DFT results

## V3O5 (P2/c)
r2SCAN+U results
density: 4.69 g/cm³
energy above competing phases: -10 meV/atom
measured: density = 4.76 g/cm³ (Magnéli phase)